DFT results

compound & symmetry & case & functional & remark & result \\
\hline
As dangling bond with one As, one Ga and one In back-bond near the Al2O3/As-terminated In0.5Ga0.5As(001) interface & - & 1.4 Å into the In0.5Ga0.5As from interface 2, the lower As-terminated (001) face of In0.5Ga0.5As against Al2O3, total charge 0, reaction: As• + NH3 → As-NH2 + H & DFT-HSE06 & one path at one site in one model; the bonds that change differ from those named; the released atom ends up bonded, not free; the products have a lower arrangement; not checked against measurements & final-state energy, EFS, with the bare neutral dangling bond and NH3 in the gas phase as the energy zero -0.28 eV \\
the aqueous cleavage of the B-N bond of B(OH)2-NHSiH3 (a cluster model of SiBN) by H3PO4 & - & 3 further explicit waters, etchant at 1 mol/L, associative path & PBE0-D3(BJ)/SMD//B3LYP-D4 & this method missed its lab check & Gibbs energy of activation at 25 °C taken as the largest increase from the reactants or any preceding minimum 50.8 kJ/mol; log10 of the reaction rate per bond in 1/s from the Eyring equation at 25 °C with 1 M etchant 3.9 \\
the gas-phase dissociation ZrCl(OH)2 → Zr(OH)2 + Cl & - & - & CCSD(T)//ωB97X-D3(BJ) & not checked against measurements; a ground state's spin is unsure & bond dissociation energy at 0 K 5.48 eV \\
reaction YH2(OH)⁺(g, rearranged) → YH(OH)⁺(g) + H(g) & - & - & ωB97M-V//ωB97X-D3(BJ) & not checked against measurements & ΔE_diss(0 K) 1.74 eV \\
quartz (SiO2) & No. 154 & Ag dopant on a Si site, lowest-energy configuration for each charge state & DD-r2SCAN & the supercell may bias an open shell's anisotropy; not checked against measurements & change in formation energy per unit tensile biaxial strain in the (001) plane for charge state -2 with the Fermi level at the valence band maximum -124 meV/%; rate of change of the formation energy with uniaxial-stress tensile strain along [100], q = -2, Fermi energy at the valence band edge, lowest value over orientations -68 meV/%; upper limit over orientations of the formation energy vs. tensile strain slope, uniaxial stress along [100], charge -2, Fermi energy at the valence band edge -24 meV/% \\
a free-standing (011) film of 8 cation layers cut from monoclinic (P21/c) Hf0.5Zr0.5O2 & - & Hf and Zr in alternate planes, at +3% biaxial strain, bare & one-shot HSE06 on r2SCAN+rVV10 orbitals and geometries & this method missed its lab check; the k-mesh can miss a band edge & ionization energy from the bulk VBM at the surface with the higher vacuum level 6.98 eV; E_vac − E_VBM(bulk) on the side with the lower vacuum level 6.90 eV \\
2H-AlN & - & complex formed by a Li dopant on an Al site and the N vacancy, lowest-energy configuration for each charge state & DD-r2SCAN & not checked against measurements & (+/0) level relative to the valence band maximum 2.28 eV; pressure coefficient of ε(+1/0) − EV -24 meV/GPa; d[EC − ε(+1/0)]/dP 68 meV/GPa \\
interstitial H near the interface of nitrided SiO2 on 4H-SiC(11-20) & - & 5.5 Å from interface 1 in a-SiO2, bonded to 1 O for q = +1 and to 1 Si for q = -1 & DFT-r2SCAN & one site in one model; shallow levels aren't counted; its depth differs with its charge & stable charge state at the VBM of 4H-SiC 1 e; equilibrium charge state at EF = EC in 4H-SiC -1 e \\
amorphous InGaZnO4 generated with a cooling rate of 3 K/ps & - & H atom (of a hydroxyl; nearest O at 0.984 and 1.84 Å; its O has Zn at 1.97 Å (which has 4 O), Zn at 2.05 Å (4 O), In at 2.22 Å (5 O)) at an O vacancy holding two H (charge +2; as one H on metal and a hydroxyl; the missing O was bonded to 3 Ga; nearest metals Ga at 1.6 Å, Ga at 2.1 Å, Ga at 2.7 Å, Ga at 2.9 Å and In at 3.4 Å) & HSE06 on r2SCAN geometries & such values missed their lab check, which had only other elements; a learned potential made the glass; includes a lasting rearrangement of the glass & nuclear quadrupole coupling constant C_Q of ²H 0.241 MHz; asymmetry ηQ of the quadrupole coupling tensor 0.01 \\
gaseous [Mo(OH)4]2 & - & - & PBE0-D3(BJ) & a ground state's spin is unsure & shortest Mo-O distance, centre to ligand 1.878 Å; d_max(Mo-O), center to ligand 2.204 Å; intrinsic atomic orbital (IAO) charge of the central Mo atom 1.63 e; q_Bader(Mo), central atom 2.31 e; internuclear distance between the central atoms 3.346 Å \\
Si0.75Ge0.25(001)-(2×1):H, with the reaction site excluded from the H coverage & - & reaction Cl* + H* → HCl(g) (recombinative desorption) at neighbouring atoms of two dimers in one row (Si-Cl and Si-H), periodic surface cell, 2.41 nm² & transition-state theory on HSE06-D3(BJ)//r2SCAN+rVV10 with a ωB97M-V cluster correction & r2SCAN+rVV10 missed its lab check on barriers; a lower path may exist; one random arrangement of the alloy; the saddle may be that of another motion & log10 of the rate coefficient for crossing the barrier, in s⁻¹, at 400 °C -9.7; log10 of the rate coefficient for crossing the barrier, in s⁻¹, at 600 °C -4.1; log10 of the rate coefficient for crossing the barrier, in s⁻¹, at 800 °C -0.6; log10 of the rate coefficient for crossing the barrier, in s⁻¹, at 1000 °C 1.9 \\
Cl substituting for Si at the Σ5 (310)[001] symmetric tilt grain boundary in fluorite CoSi2 & - & 1.12 solute atoms per nm² & PBEsol + Landauer transport & the same calculation in r2SCAN missed its lab check on pure metals' clean boundaries; a lower structure may exist; may not be converged & segregation-induced change in GB specific resistance 0.37 fΩ m²; area-specific resistance 2.60 fΩ m²; mean electron reflectivity 67.8 %; area-normalized Landauer conductance 0.2606 ×10¹⁵ S/m² \\
Si (Fd-3m) doped with 1.85 at.% substitutional Te (9.2×10²⁰ cm⁻³) & - & neutral dopants on a regular lattice, r2SCAN cell of the dopant-free crystal, SOC off & LAK on r2SCAN geometries & not checked against measurements & number of conduction-band electrons per donor 2 \\
gas-phase reaction Pt(MeCp)(CH3)3 → Pt(CH3)2 + cyclo[C(CH3)CHCH(CH3)CHCH] & - & - & transition-state theory on PBE0-D3(BJ) with Lindemann falloff & the same calculation in ωB97M-V missed its lab check on main-group rates & log10 k (s⁻¹) at 300 °C in 100 Pa N2 -4.6 \\
V adatom on free-standing graphene with a divacancy having 4 edge C atoms substituted by N & - & - & r2SCAN+rVV10 & not checked against measurements; leaving the opening costs more & barrier to cross the sheet from its landing position 0.12 eV \\
gas-phase reaction SiH3F → SiH2F + H & - & - & a collision-limit estimate on r2SCAN-D4//PBE0-D3(BJ) & not checked against measurements & upper bound on log10(k∞/s⁻¹) at 200 °C -24.1; upper bound on log10(k∞/s⁻¹) at 300 °C -16.8; upper bound on log10(k∞/s⁻¹) at 400 °C -11.8 \\
Cu adatom on free-standing single-layer 1T-PtSe2 with a V_Pt monovacancy & - & TS for passing through the sheet & r2SCAN+rVV10 & - & signed height from the midplane of the layer, positive above 2.32 Å; net atomic charge of Cu from Bader analysis 0.42 e; minimum Cu–Se distance 2.33 Å; distortion energy of the sheet 0.29 eV \\
hydroxylated α-Al2O3(0001) with a bridging OH density of 15.3 nm⁻² & - & band of the O-H stretch of hydrogen-bonded OH bonded to two Al (the 3rd highest in wavenumber of 4 such; one mode per cell) at the reacting site before the step O-H* + O-MoF5* → (O)2MoF4* + HF (earlier: MoF6 binds at O-H and loses F as HF), supercell cross-section 1.4 nm² & DFT-PBEsol & not checked against measurements & infrared intensity I⊥ (per cell, field perpendicular to the surface plane) 5.6 km/mol \\
reaction In(NH2)3(g) → In(NH2)2(g) + NH2(g) & - & - & ωB97M-V//ωB97X-D3(BJ) & not checked against measurements & bond dissociation energy at 0 K 3.08 eV \\
dissociative attachment process e + WHCl3 → Cl + WHCl2⁻ in the gas phase & - & - & CCSD(T)//ωB97X-D3(BJ) & not checked against measurements & thermochemical threshold at 0 K 2.41 eV \\
*HCN → *CN + *H over Cu(111) & - & - & harmonic transition-state theory on r2SCAN+rVV10//rev-vdW-DF2 & the same calculation in rev-vdW-DF2 missed its lab check on barriers & log10 of the rate constant of the forward reaction in s⁻¹ at 200 °C 5.8; log10 of the rate constant of the forward reaction in s⁻¹ at 300 °C 7.1; log10 of the rate constant of the forward reaction in s⁻¹ at 400 °C 8.0; base-10 logarithm of the per-site reverse rate constant in s⁻¹ at 300 °C and unit coverages 1.5; common logarithm of the reaction probability per molecule striking the surface from the gas at 300 °C -3.6 \\
aqueous Si(OSi(OH)3)F2-OSi(OH)3 & - & before the bond indicated by the dash is attacked & B3LYP-D4/C-PCM & - & Si–O(leaving group) distance 1.601 Å \\
an isolated pair of neutral F and W atoms & - & lowest electronic state found, relative to the separate atoms & scalar-relativistic CCSD(T) & not checked against measurements; lacks spin-orbit coupling, which matters here & pair interaction energy at an interatomic distance of 0.8 Å 162.9 eV; pair interaction energy at an interatomic distance of 0.9 Å 94.51 eV; pair interaction energy at an interatomic distance of 1 Å 54.73 eV; pair interaction energy at an interatomic distance of 1.1 Å 30.76 eV; pair interaction energy at an interatomic distance of 1.2 Å 15.95 eV; pair interaction energy at an interatomic distance of 1.3 Å 6.840 eV \\
dissociation of adsorbed Ir(C2H4) into adsorbed Ir and adsorbed C2H4 on the Ir(111) surface at an initial zinc coverage of 9.7 atoms/nm² & - & cell cross-section 1.03 nm^2 & optB88-vdW//rev-vdW-DF2 & the same calculation in rev-vdW-DF2 missed its lab check on clean surfaces' barriers; the surface itself rearranges; the clean surface was searched harder than the layer; only an estimate, as no saddle converged & change in transition-state energy from the clean surface, with both energies relative to the gas -0.41 eV \\